DFT results

At the SCAN+rVV10 level, Ca₄Sr₃(101) surface (space group I4/mmm) (9.0 Å film) shows an electron work function of 2.80 eV.
At the r²SCAN+D3(BJ) level, Zn₂Au₂Sr(100) surface (space group I4/mmm) (4.2 Å film) (remark: doubtful: the k-mesh, or the interpolation on it, may be too coarse) shows an electron work function of 3.42 eV.
According to HSE, Cl_Se in a sheet of MoSSe (1 in 12) (remark: doubtful) has an electron work function of 4.23 eV.
According to HSE, the (11-20) surface of Ru3CuAl2 (space group P-3m1) (4.2 Å film) has an electron work function of 4.61 eV.
At the vdW-DF2 level, PdMnS₂(112̄0) surface (space group R3̄m) (9.3 Å film) shows an electron work function of 5.01 eV.
At the GGA-PBEsol level, Co₂Ti₂Y(100) surface (space group I4/mmm) (8.2 Å film) shows an electron work function of 3.81 eV.
At the BLYP level, the (101) surface of RhCo (space group I41/amd) (13.0 Å film) shows an electron work function of 3.90 eV.
According to WC, Ga₄CoRh₂La(112̄0) surface (space group R3̄m) (10.4 Å film) has an electron work function of 3.90 eV.
At the r²SCAN level, the (101) surface of Au2SiTe4 (space group I-42m) (10.4 Å film) shows an electron work function of 5.08 eV.
At the GGA-PBEsol level, Pd₂La₂Te(100) surface (space group P4/mbm) (3.9 Å film) shows an electron work function of 3.54 eV.
At the HSE level, NiPdSb(110) surface (space group F4̄3m) (4.1 Å film) (remark: doubtful) shows an electron work function of 4.72 eV.
At the WC level, AlGa₂CuSr(100) surface (space group I4̄m2) (10.5 Å film) shows an electron work function of 3.70 eV.
At the TPSS level, CoSb2-type IrN₂(010) surface (9.8 Å film) shows an electron work function of 4.72 eV.
At the r²SCAN level, the (10-10) surface of Y3NiAl3Ge2 (space group P-62m) (11.9 Å film) shows an electron work function of 3.05 eV.
At the LDA level, MoTiHf₂N₂(010) surface (space group Amm2) (14.9 Å film) shows an electron work function of 3.96 eV.
At the vdW-DF-cx level, a (100) film of HfNb2Si2 (about 10 Å thick (on the ordered crystal's own axes), with Ta for the outermost Nb) shows an electron work function of 4.05 eV.
According to GGA-PBEsol, the (101) surface of LaPd4Sn2 (space group I4/mcm) (11.7 Å film) has an electron work function of 4.14 eV.
According to HSE, Zn₃Au₃Ti(101̄1) surface (space group R3̄) (11.0 Å film) (remark: doubtful) has an electron work function of 4.36 eV.
According to GGA-PBEsol, IrSb₂(001) surface (space group P2₁/c) (9.1 Å film) has an electron work function of 4.62 eV.
According to r²SCAN, a (010) thin film of NiIrO₄ (about 12 Å thick ({110} on the underlying tetragonal axes), with S for the outermost O) (remark: doubtful) has an electron work function of 5.70 eV.
At the BEEF-vdW level, the (110) surface of Co4ZnAl5 (space group P4/mmm) (8.0 Å film) shows an electron work function of 4.91 eV.
At the r²SCAN level, 4H-Ag(112̄0) surface (4.3 Å film) shows an electron work function of 4.26 eV. In experiments on Ag (Fm-3m), the work function is 4.74 eV.
At the WC level, a (111) film of TaRh3 (about 11 Å thick, with Pd for the outermost Rh) shows an electron work function of 5.02 eV.
According to GGA-PBEsol, a (001) thin film of InAu (about 13 Å thick, with Sn for the outermost In) has an electron work function of 4.48 eV.